DFT results

| Crystal | Space group | System | Theory | V/N [Å^3/atom] |
|---|---|---|---|---|
| TaNiSi | F-43m | +1% biaxial strain in the (001) plane | PBEsol | 14.9 |